Compound; Case; Theory; Remark; In–O distance (attacked atom to leaving atom) [Å]; Separation between the In under attack and the incoming molecule's attacking H [Å]; r(attacking H···transferred H) [Å]; Distance of the transferred hydrogen atom from the leaving oxygen atom [Å]
amorphous InGaZnO4; reaction In-O + H2 → In-H + H-O of one molecule with one In-O bond, at one 2.26 Å bond picked as typical, with the attacked In bonded to 6 O, and the leaving O to 2 Zn and 2 In at angles of 90°, 99° and 132° to the bond, with the molecule beside it, before it reacts; r2SCAN+rVV10; a learned potential made the glass; 2.27; 3.01; 0.75; 2.41